Simulation summary

Compound & Symmetry & Case & Functional & Remark & Result \\
\hline
Ge(001)-2×1:H with one As substituent at the partner site of the first atom's dimer & - & reaction H* + H* → H2(g) (recombinative desorption) at neighbouring atoms of two dimers in one row (Ge-H and Ge-H), no H on As, 2.56 nm² surface cell & HSE06-D3(BJ)//r²SCAN+rVV10 & not checked against measurements & reaction energy to the separated products 1.56 eV; ΔE_rxn (adsorbed products, before desorption) 1.46 eV; energy of desorption of the gaseous product 0.10 eV \\
Ti(N(CH3)2)2Cl2 adsorbed on Al-terminated Al3Ti(110) & - & - & r²SCAN+rVV10//rev-vdW-DF2 & the same calculation in rev-vdW-DF2 missed its lab check & adsorption energy ΔE_ads (exothermic negative) -2.30 eV; formation energy referenced to solid Ti and gas-phase CH4, NH3, HCl and H2 -1.99 eV \\
dissociation of adsorbed Hacac into adsorbed acac and H on Mo(110) & - & Hacac: acetylacetone (enol), acac: acetylacetonate & RPBE//rev-vdW-DF2 & - & transition-state energy relative to the adsorbed reactant 0.50 eV; transition-state energy relative to the gas-phase reactant -0.13 eV \\
fcc Cu(111) / 4 atomic planes of fcc Ir(111) / fcc Cu(111) junction & - & films in order from the bottom, supercell of 13/12/13 surface cells, strained ≤ 2.1% to match, close-packed rows of each film at 16° then 16° to those of the film below, no misorientation between the two leads & PBEsol & the same calculation in r2SCAN missed its lab check; an idealized interface & interfacial adhesion energy between the Ir and the upper Cu 3.50 J m⁻² \\
otherwise H-covered Si(110) & - & reaction Si3H8(g) → SiH(SiH3)2* + H* (dissociative adsorption) at two bonded surface atoms (bare Si and bare Si), 1.25 nm² cell & r²SCAN+rVV10 & - & product-state bond length of the newly formed Si–Si bond 2.36 Å; product-state bond length of the newly formed H–Si bond 1.49 Å \\
α-In2Se3-type monolayer of Ga2Se3 in its polar form & - & the polar form is taken with its fourfold metal below and sixfold above, in an applied vertical field D/ε0, positive upward, atoms held fixed & LDA & not checked against measurements & computed bandgap at an external field of 2 V/nm 0.943 eV \\
dissociation of HCHO into CH2 and O in the gas phase & - & - & CCSD(T)//ωB97X-D3(BJ) & not checked against measurements & BDE at 0 K 7.62 eV \\
regular As-As bond near the Al2O3/As-terminated In0.5Ga0.5As(001) interface & - & 1.2 Å into the In0.5Ga0.5As from interface 1, the upper As-terminated (001) face of In0.5Ga0.5As against Al2O3, total charge 0, reaction: among the atoms of As-As + HF, a step that breaks As-As, Al-O and F-H and forms As-As, As-H, Al-F and Al-F & r2SCAN & one path at one site in one model; a more direct path may be much lower; an end point may not be fully relaxed; not checked against measurements & transition-state energy relative to the isolated neutral site and gas-phase HF 0.07 eV \\
SiH4 adsorbate on the clean (111) surface of aluminum & - & molecular adsorption, coverage 0.91 nm⁻² & r²SCAN+rVV10 & this method missed its lab check & adsorbate binding energy Eb (more negative = stronger binding) -0.19 eV \\
gas-phase dissociation B(vinyl)Cl2 → B(vinyl)Cl + Cl & - & - & r²SCAN-D4//ωB97X-D3(BJ) & not checked against measurements & BDE at 0 K 5.08 eV \\
hydroxylated α-Al2O3(0001), with 15.3 bridging OH per nm² & - & surface O atom (bonded to 2 Al, and to Si of the adsorbate; accepting an H bond from O; 0.2 Å above the adsorbate-free surface's top heavy atom) beside the adsorbed product of the step O-H* + SiPh(OMe)3 → O-SiPh(OMe)2* + MeOH, coverage 0.73 per nm² & r²SCAN+rVV10 & the product may have lower forms & shortest O–Al bond 1.86 Å; maximum bond distance r_max(O–Al) 2.08 Å; bond length between surface O and adsorbate Si 1.61 Å; r(H···A) as hydrogen-bond acceptor from O–H 2.28 Å \\
α-quartz SiO2 & P3221 & fluorine interstitial, charge 0, spin 1/2, about C1 symmetry, nucleus: Si with 4 O at 1.61 to 1.62 Å, 6.52 Å from the atom with the most spin & r²SCAN on HSE06 geometries & - & local spin population from Voronoi analysis 0.001 electrons \\
second intermediate in the aqueous cleavage of the Ge-Si bond of Ge(OH)2F-SiH3 (a cluster model of SiGe) by water & - & 3 further explicit waters, in pure water, associative path; at this point: with the bond broken and a new group on the center & B3LYP-D4/C-PCM & - & distance between the central Ge and the leaving Si 4.161 Å \\
Al0.75Sc0.25N in the flat-layer P6_3/mmc-type hexagonal structure (planarity imposed), 16.7% of cation sites occupied by La & - & Al28Sc12La8N48 SQS supercell, one configuration, coherent with wurtzite (0001) at 0% biaxial strain & PBEsol & not checked against measurements & a-axis length 3.367 Å; cell length c 4.833 Å \\
Ru2Si & Pnma & free-standing 0.44 nm thick (100) film, 10 atomic layers, both faces Ru-terminated and cut 0.18 Å above the next Si layer & PBEsol on rescaled r²SCAN geometries & this method missed its lab check on elements' work functions & WF 4.60 eV \\
dissociation of SO2H2 into HSO2 and H in the gas phase & - & - & B2GP-PLYP-D3(BJ)//ωB97X-D3(BJ) & not checked against measurements & BDE at 0 K 2.87 eV \\
perovskite CaTiO3 with 1 La for Ca and 1 Al for Ti in 8 formula units & - & one quasi-random cell, stress-free, space group P1, pseudocubic axes a ≤ b ≤ c & LDA & the same calculation in PBEsol on the r2SCAN+rVV10 structure missed its lab check & high-frequency dielectric constant along a 5.96; optical dielectric constant along the b axis 6.02; c-axis electronic dielectric constant 5.98 \\
MoCl(NH2) + O⁺ + 2e⁻ channel in the electron ionization of gas-phase MoOCl(NH2) & - & - & PBE0-D3(BJ)//ωB97X-D3(BJ) & not checked against measurements; a ground state's spin is unsure & thermochemical onset at 0 K 20.13 eV \\
amorphous In-Ga-Zn oxide (In:Ga:Zn = 4:1:1) & - & O atom (neighbours Zn at 1.92 Å (which has 4 O), In at 2.16 Å (6 O), In at 2.17 Å (6 O), In at 2.24 Å (5 O)), defect-free, quenched sample 4, 1 eV broadening, energy scale calibrated to ZnO's measured peak & r²SCAN with a full core hole & such values missed their lab check; a learned potential made the glass & oxygen K-edge XAS onset (0.25 Mb cross-section threshold) 532.15 eV; E_centroid (O K-edge XAS, 528–548 eV) 538.14 eV; energy of the 1st of 3 peaks in the oxygen K-edge X-ray absorption spectrum 533.6 eV; O K-edge absorption peak energy (2nd of 3 peaks) 536.5 eV; energy position of peak 3 of 3 in the O K-edge absorption spectrum 538.2 eV \\
Cu_2/RuAl(110) (clean surface) & - & lowest-energy structure lying parallel to the surface & PBEsol & - & shortest Cu-Cu bond length in the cluster 2.67 Å; shortest distance to a surface Ru atom 2.37 Å; Σq_Bader over the cluster atoms -0.19 e; net Hirshfeld spin moment of the cluster 0.0 μB; adhesion energy relative to the free cluster frozen in its supported geometry (positive = bound) 5.41 eV \\
Ru & P63/mmc & substitutional Ti-Ti pair on Ru sites, separated by 5.06 Å in a supercell with 96 lattice sites, nominal site-to-site distance 5.06 Å, 1 host atom adjacent to both & RPBE on rescaled r²SCAN geometries & the same calculation in r2SCAN missed its lab check on indium's pairs in Cu and Ag & binding energy Eb (positive values indicate an attractive interaction) -0.008 eV \\
Cl2 adsorbed on fluorinated monoclinic HfO2(001), with 7.6 bridging F per nm² & - & coverage 0.95 per nm², intact & HSE06-D3//r²SCAN+rVV10 & not checked against measurements; one of several forms of this termination; the surface is metastable, as it has a lower form & adsorbate binding energy Eb (more negative = stronger binding) -0.57 eV \\
perovskite SrTiO3 & - & (111) film at -3% biaxial strain, space group C2/m & LDA & not checked against measurements & strain energy with respect to the stress-free structure 124.8 meV per formula unit; mean of the two in-plane principal stresses (tension taken as positive) -12.2 GPa \\
ordered Sc0.125Al0.875N & Cm & chlorine incorporated on the nitrogen sublattice, chemically ordered alloy, 2a site, 4 Al neighbors, mean bond length 1.94 Å & DD-RSH-CAM & not converged with the cell's size & acceptor level (0/-1) above Ev 5.81 eV; acceptor level (0/-1) below Ec 0.21 eV \\
the aqueous cleavage of the Sn-O bond of Sn(OH)3-OSn(OH)3 (a cluster model of SnO2) by HF2⁻ & - & no further explicit waters, etchant at 1 mol/L, a path on which the metal first binds the new group & ωB97M-V/SMD//B3LYP-D4 & this method missed its lab check; the metal has fewer neighbors than in many solids, so may react far more easily than its film; the metal may hold too few waters; with so few waters the separated reactants lie too high, so the etchant seems too reactive; ωB97M-V's barriers on metals are below measured ones; forms with a further bridge, which can be much lower, were left out & gas-phase electronic contribution to the activation free energy at 25 °C 73.5 kJ mol⁻¹; continuum solvation contribution to the Gibbs energy of activation at 25 °C 33.1 kJ mol⁻¹; zero-point energy contribution to the Gibbs free energy of activation at 25 °C 1.0 kJ mol⁻¹; thermal enthalpy contribution to the Gibbs free energy of activation at 25 °C -4.9 kJ mol⁻¹; −TΔS contribution to ΔG‡ at 25 °C 7.6 kJ mol⁻¹ \\
GeEt4 adsorbed on bare Cu(111) & - & molecular adsorption, coverage 0.67 nm⁻² & vdW-DF2 & the same calculation in r2SCAN+rVV10 missed its lab check & adsorbate binding energy Eb (more negative = stronger binding) -0.55 eV \\
NiOI⁺(g) dissociating from its rearranged geometry to NiO⁺(g) and I(g) & - & - & ωB97M-V//ωB97X-D3(BJ) & not checked against measurements; spin-contaminated; lacks the spin-orbit correction & E_diss at 0 K 2.29 eV \\
amorphous InGaZnO4 generated with a cooling rate of 3 K/ps & - & O atom (neighbours Zn at 2.00 Å (which has 4 O), In at 2.24 Å (6 O), In at 2.25 Å (6 O), In at 2.26 Å (6 O); 2.58 Å from the defect) at interstitial H (charge 0; as H on metal; nearest metals Zn at 1.8 Å, Zn at 1.9 Å, In at 2.5 Å, Ga at 2.8 Å and Zn at 3.4 Å) & r2SCAN & a learned potential made the glass; the structure isn't a minimum in HSE06; this form is never the stable one in HSE06 & contact hyperfine parameter for O-17 -24.0 MHz; oxygen-17 principal hyperfine parameter A of smallest magnitude -8.0 MHz; ¹⁷O hyperfine coupling Ayy (intermediate-magnitude principal value) -8.3 MHz; principal ¹⁷O hyperfine coupling constant of largest magnitude -55.6 MHz \\
clean W(110) & - & reaction Ru(EtCp)(dmpd) → Ru(dmpd)* + EtCp* (Ru(EtCp)(dmpd) = (2,4-dimethylpentadienyl)(ethylcyclopentadienyl)ruthenium), 1.13 nm² supercell & RPBE//r²SCAN+rVV10 & r2SCAN+rVV10 missed its lab check on barriers; a higher saddle may lie on the way; crowded by its periodic images; the saddle may be that of another motion & apparent activation energy relative to the separated reactants 0.30 eV \\
amorphous In-Ga-Zn oxide (In:Ga:Zn = 2:1:2) & - & Zn atom (bonded to 4 O; 3.65 Å from the defect) at an O vacancy holding one H (charge +1; as H on metal; the missing O was bonded to 2 Ga and 1 Zn; nearest metals Ga at 1.8 Å, Zn at 2.1 Å, Ga at 2.3 Å, Zn at 2.9 Å and In at 3.2 Å) & LAK on r²SCAN geometries & such values missed their lab check; a learned potential made the glass; the sign means little, as η is near 1 & ⁶⁷Zn quadrupolar coupling constant C_Q -14.0 MHz \\
amorphous In-Ga-Zn-O (In:Ga:Zn = 1:3:6) & - & O atom (bonded to 1 Ga and 3 Zn at 1.87 to 2.03 Å), defect-free quenched configuration #4 & LAK on r²SCAN geometries & such values missed their lab check; a learned potential made the glass & NQCC C_Q for ¹⁷O -1.22 MHz \\
monoclinic ZrO2 & P21/c & La on Zr's site, with the pure elements as reservoirs & r²SCAN with HSE06 band edges & not checked against measurements & energy of defect formation with the Fermi level at the gap centre 2.24 eV; lowest-formation-energy charge state at midgap -1 e \\